First-principles data

ZnInGaO4 [R3m], Gd on Zn's site, ordered model, charge +1
functional: HSE06
remark: its small supercell probably lowers the symmetry
on-site force constant of Gd along the softest direction: 19.5 eV/Å²
on-site force constant of Gd along the intermediate principal axis: 19.5 eV/Å²
largest eigenvalue of the on-site force-constant matrix of Gd: 22.3 eV/Å²